| Compound | Symmetry | System | lab value | Theory | Remark | Result |
|---|---|---|---|---|---|---|
| Mg1 O2 Zn1 | R-3m | (11-20) slab, slab thickness = 4.6 Å | - | DFT (LDA) | - | E_vac − E_F 4.92 eV |
| Ga2 S1 Se1 | P3m1 | 2D slab, 3 layers thick | - | HSE06@PBE | - | calculated electronic band gap 2.31 eV |
| Bi2 Ge1 Te4 | R3m | 2D slab, thickness 1 layer | - | hybrid DFT (HSE06) | doubtful | conduction band minimum below the vacuum level 4.28 eV |
| Al6 As12 B4 Ga1 In1 | P1 | - | - | DFT-PBEsol | doubtful: it includes the strain energy of another functional's geometry | enthalpy of mixing ΔH_mix from the Cm end members GaAl3B2As6 and InAl3B2As6 1.031 meV/atom |
| Pt1 Si2 Zr1 | Pmn21 | (100) slab, slab thickness = 8.1 Å | - | DFT-PBE | - | density of states within about 0.2 eV of the Fermi energy 0.384 states/eV per atom |
| Cd3 S3 Se1 Zn1 | Pmm2 | N replacing S (N_{S}) (next to 3 Cd and 1 Zn), substituted fraction x = 1/12 | - | PET-MAD-S 1.6 (machine-learned potential) | - | substitution energy E_sub 3.39 eV |
| rhombohedral elemental bismuth | - | (11-20) slab, slab thickness = 13.7 Å | Bi (rhombohedral, R-3m): work function = 4.34 eV | PBE+D3(BJ) | - | E_vac − E_F 4.04 eV |
| As1 Ga2 N1 | Cm | - | - | r2SCAN+D3(BJ)-ATM | - | density of states within about 0.4 eV of the Fermi energy 0.035 states/eV per atom |